[HSEsol] triclinic La2ScFeO6 [No. 2] (remark: not the ground state): calculated width of the largest electronic gap close to EF = 3.284 eV, calculated energy gap between occupied and unoccupied states = 3.284 eV, largest local magnetic moment (spin contribution) = 4.160 Bohr magnetons
[PBEsol] KNa2Au3AsP [R3m]: density ρ = 7.041 g/cm³, mean distance to the closest neighbouring atom = 2.696 Å, a-axis length = 5.776 Å, c-axis lattice parameter = 19.15 Å, As–neighbour distance averaged over the 3 closest atoms = 2.530 Å, P–neighbour distance averaged over the 3 closest atoms = 2.398 Å
[PET-OMat-S (machine-learned potential)] orthorhombic KAgHfS3 [No. 63]: Voigt–Reuss–Hill shear modulus = 14.73 GPa, polycrystalline Young's modulus (Hill) = 38.36 GPa, maximum zone-centre vibrational frequency of the computational cell = 312.2 cm-1, Poisson's ratio (Voigt–Reuss–Hill average) = 0.302, aggregate compressional wave velocity VP = 3.223 km/s, transverse elastic wave velocity in the polycrystal = 1.716 km/s
[LDA] hexagonal ordered Mg0.875Zn0.125 [No. 187], neutral antisite Zn on the Mg sublattice (site 1 of 3), 48-atom cell, Zn-rich (remark: doubtful: it includes the strain energy of another functional's geometry): defect formation enthalpy ΔHf = 0.3 eV
[r2SCAN] monoclinic Mg2Pb3S4Se [No. 12]: calculated width of the largest electronic gap close to EF = 0.683 eV, calculated energy gap between occupied and unoccupied states = 0.683 eV
[PBEsol] Co4Cu [I4/m], (101) surface, 8.9 Å film: magnetization M = 1.4 μB per atom
[MACE-MPA-0 (machine-learned potential)] orthorhombic Nb3V2W3 [No. 65]: atomic volume = 16 Å³ per atom
[HISS+SOC] tetragonal AgCuAl2Se4(100) slab [No. 121], 8.4 Å film: electron affinity χ = 4.7 eV
[MACE-MPA-0 (machine-learned potential)] triclinic Au3Sn3Bi2Sb [No. 1]: atomic volume = 27 Å³ per atom
[PBEsol] monoclinic MgY2Te4(010) slab [No. 12], 6.4 Å film: ionization potential (IP) = 5.1 eV
[HSE06] tetragonal Co3Ni(100) slab [No. 139], 7.0 Å film: density of states N(E) averaged over approximately EF ± 0.2 eV = 0.217 states/eV per atom, degree of spin polarisation around EF = -10.36 %, largest local magnetic moment (spin contribution) = 2.257 Bohr magnetons
[r2SCAN+D3(BJ)-ATM] tetragonal BaScAu(100) slab [No. 129], 12.0 Å film: E_surf = 0.9 J/m2
[PBEsol] monoclinic Ga2Al3O8(100) slab [No. 12], 13.5 Å film: workfunction = 7.0 eV
[r2SCAN] monoclinic CsCrP2S7 [No. 5], As on the S site (site 1 of 4), 1 in 28 (remark: doubtful): net spin magnetisation per cell = 11 Bohr magnetons
[r2SCAN] monoclinic ordered InAs0.6Sb0.4 [No. 12], neutral H interstitial, 30-atom cell: largest displacement of a host atom = 0.420 Å
[vdW-DF3-opt1] tetragonal SbH4Br [No. 129]: calculated electronic band gap = 3.2 eV
[AM05] tetragonal SrMg6Al2 [No. 123], neutral N interstitial, 72-atom cell, from the pure elements (remark: doubtful: it includes the strain energy of another functional's geometry): defect formation enthalpy ΔHf = -1.2 eV
[r2SCAN+rVV10] NiCuSn2 [P-3m1], (10-10) surface, 13.9 Å film: density of states N(E) averaged over approximately EF ± 0.2 eV = 0.459 states/eV per atom
[r2SCAN] orthorhombic KCNS, neutral missing S atom, 32-atom cell: average outward displacement of the defect's nearest neighbors = -0.157 Å, largest displacement of a host atom = 0.335 Å
[PBEsol] orthorhombic KAu3Sn3 [No. 59]: density of states N(E) averaged over approximately EF ± 0.4 eV = 0.339 states/eV per atom
[optB86b-vdW] tetragonal Sr5Ge3 [No. 140] (remark: doubtful: the average over energy may be far from the value at the Fermi level itself, and can even change the other way): density of states N(E) averaged over approximately EF ± 0.4 eV = 0.589 states/eV per atom
[r2SCAN+D3(BJ)] monoclinic HfSTe [No. 10]: atomic volume = 27 Å³ per atom
[GW (G₀W₀@r2SCAN)] trigonal MgI2 [No. 156], isolated sheet, 2 layers: calculated direct band gap = 6.447 eV
[LDA] rock-salt CeO(001) slab, 12.3 Å film: workfunction = 2.5 eV